Calculated properties

[r2SCAN] Nb2WCo4Ag (space group Pmmm), on the lattice of Nb2WCo4Ni: mean distance to the nearest neighbour = 2.524 Å, mean distance from the Ag site to its 12 nearest neighbours = 2.690 Å
[PBEsol] SrRu2Pb2 (space group I4/mmm), on the lattice of SrRu2Ge2: calculated band gap = 0.00 eV
[SG4] lutetium copper antimonide (LuCuSb2) (space group #129): formation energy = -0.58 eV/atom
[SevenNet-l3i5 (machine-learned potential)] La3Cu2 intermetallic (space group #139) (remark: doubtful: it relaxed to a cell whose proportions differ from the given one's by over 8%; without LO-TO splitting): highest zone-center phonon frequency = 94 cm-1